* Mg2CuAlTe4 (I-42m): GGA-PBEsol (remark: without LO-TO splitting) top zone-centre optical mode 300 1/cm
* C16H6F4N2O2 (P21/c, No. 14), external pressure of 6 GPa: r2SCAN+D3(BJ) (remark: without LO-TO splitting) top zone-centre optical mode 3411 1/cm
* Ir5Pd (P4/mmm, No. 123): HISS (remark: without LO-TO splitting) top zone-centre optical mode 208 1/cm
* CuPtNi2Al2 (Amm2, No. 38): HSE (remark: without LO-TO splitting) top zone-centre optical mode 346 1/cm